{"formula": "tetragonal CuY2La", "sg": "P4/mmm, #123", "xc": "DFT-r2SCAN", "zz component of the La electric-field-gradient tensor in its principal axis system [×10²¹ V/m²]": -13.4, "asymmetry parameter of the electric field gradient at La": 0.00, "abs(CQ) for La [MHz]": 66.6, "La NQR frequency ν_NQR (highest line) [MHz]": 14.3, "zz component of the Y electric-field-gradient tensor in its principal axis system [×10²¹ V/m²]": -1.34, "asymmetry parameter of the electric field gradient at Y": 0.00}
{"formula": "monoclinic CuAgSbTe3", "sg": "P2_1/m, #11", "xc": "r2SCAN+rVV10", "zz component of the Sb electric-field-gradient tensor in its principal axis system [×10²¹ V/m²]": -9.44, "asymmetry parameter of the electric field gradient at Sb": 0.13, "abs(CQ) for Sb [MHz]": 124, "Sb NQR frequency ν_NQR (highest line) [MHz]": 37.1}
{"formula": "tetragonal Tl2NaPSe4", "sg": "I-42m, #121", "xc": "r2SCAN+rVV10", "zz component of the P electric-field-gradient tensor in its principal axis system [×10²¹ V/m²]": 0.33, "asymmetry parameter of the electric field gradient at P": 0.00, "zz component of the Se electric-field-gradient tensor in its principal axis system [×10²¹ V/m²]": 44.6, "asymmetry parameter of the electric field gradient at Se": 0.13}
{"formula": "orthorhombic AuLaBaTeSe2", "sg": "Cmcm, #63", "xc": "r2SCAN+rVV10", "zz component of the Ba electric-field-gradient tensor in its principal axis system [×10²¹ V/m²]": -4.03, "asymmetry parameter of the electric field gradient at Ba": 0.20, "abs(CQ) for Ba [MHz]": 23.0, "Ba NQR frequency ν_NQR (highest line) [MHz]": 11.6, "zz component of the La electric-field-gradient tensor in its principal axis system [×10²¹ V/m²]": 3.68, "asymmetry parameter of the electric field gradient at La": 0.59}